| formula | space group | case | theory | result |
|---|---|---|---|---|
| RbGdSe2 | R-3m | (10-14) surface, ending in Se over RbGd | r2SCAN+rVV10 | Se surface-atom displacement along the outward normal, referenced to the slab center 0.00 Å |
| MnCo3Ga2 | Cmmm | (110) surface, ending in half a plane of Co over Ga, Co and Mn | DFT-r2SCAN | Co surface-atom displacement along the outward normal, referenced to the slab center -0.06 Å |